DFT results

Task: estimate the harmonic transition-state theory on optB88-vdW//rev-vdW-DF2 result for the reaction Ru(C2H5)Cp(CO)2* + O* → Ru(cyclo[CCHCHCHCH])(C2H5)(CO)2* + OH* on Ru(0001) (remark: the same calculation in rev-vdW-DF2 missed its lab check on barriers; a ligand is bound by another atom than usual).
Answer: log10(k<sub>rev</sub>/s⁻¹) at 300 °C, per site at unit coverages -4.4

Q: What does harmonic transition-state theory on optB88-vdW//rev-vdW-DF2 give for surface reaction Mo((CH<sub>3</sub>)<sub>3</sub>CN)Cl<sub>2</sub>* = MoCl<sub>2</sub>* + (CH<sub>3</sub>)<sub>3</sub>CN* at Mo(110) (remark: the same calculation in rev-vdW-DF2 missed its lab check on barriers)?
A: The log10(k<sub>rev</sub>/s⁻¹) at 300 °C, per site at unit coverages is -0.1.